Simulation summary

Formula & Symmetry & Functional & Remark & top zone-centre optical mode [cm^-1] \\
\hline
Rb2NaAuO & P4/mmm & SOGGA11 & without LO-TO splitting & 287 \\